* orthorhombic MgSc2O4 (magnesium scandium oxide) [Cmcm]: r²SCANh calculated smallest direct gap 4.618 eV